[r²SCAN+rVV10 with HSE06 band edges] HgZn3Se4 [Pmn2_1], selenium on the mercury site (Se_Hg) (remark: further charges may be stable): no-phonon line energy for hole trapping by the defect in charge state -2 = 1.36 eV, structural relaxation energy after a defect of charge -2 captures a hole = 0.47 eV, mean phonon energy Eph for capture of a hole by the -2 charge state = 15 meV, S (Huang–Rhys, lower bound) for h⁺ capture at q = -2 = 32.4, classical nonradiative hole-trapping barrier (defect charge -2 before capture) = 0.41 eV, peak photon energy emitted if hole capture by the -2 charge state is radiative = 0.88 eV